Simulation summary

r2SCAN predicts that an O atom (neighbours Zn at 2.09 Å (which has 4 O), In at 2.28 Å (6 O), In at 2.30 Å (6 O), In at 2.40 Å (5 O), In at 2.46 Å (5 O); H at 2.10 Å; 2.1 Å from the defect) with the most spin in its sphere at interstitial H (charge 0; as H on metal; nearest metals Zn at 1.8 Å, In at 2.2 Å, In at 3.0 Å, Zn at 3.1 Å and Zn at 3.3 Å) in InGaZnO4 (amorphous, low density, 5.53 g/cm³) (remark: a learned potential made the glass; the structure isn't a minimum in HSE06; this form is never the stable one in HSE06) has a spin-up minus spin-down s-electron count in the atomic PAW sphere of 0.009 electrons and a p contribution to the atom's net spin in its projector augmented-wave (PAW) sphere of 0.250 electrons.